Simulation summary

[r²SCAN] Ag2HgGeSeS3 (Pmn21): E_f = -0.28 eV atom⁻¹
[strained cells' stresses (r2SCAN+rVV10)] monoclinic Ag2Al2Te3Se (C2, #5): longitudinal modulus M passed to AMSET = 75 GPa
[r²SCAN] triclinic Bi6CoO12 (P-1, #2): E_f = -1.12 eV atom⁻¹
[r2SCANh] orthorhombic K3B5O8(OH)2 (Fdd2, #43): calculated band gap Eg = 6.40 eV
[r²SCAN] orthorhombic LiTaO3 (Pnma, #62), (0 0 1) facet: surface energy = 0.99 J m-2
[r2SCAN+rVV10] orthorhombic Pd2Au3In3 (Pbam, #55): average volume per atom = 17.8 Å³/atom
[r2SCAN+rVV10] Pd13Ge2 (P-1), (11-2) surface: surface energy = 1.70 J m-2
[Slack's formula on r2SCAN+U's elastic constants] cubic TiV2O4 (Fd-3m, #227): Slack-model lattice thermal conductivity κL at 300 K = 5.6 W/m·K